First-principles data

1. hexagonal intermetallic Hf2TiTaAl3 in P6mm, #183: r2SCAN meta-GGA ρ_calc 8.98 g/cm3, decomposition energy (negative if stable) -21 meV/atom, cohesive energy per atom 5.61 eV per atom, electronic DOS g(EF) 0.38 per eV per atom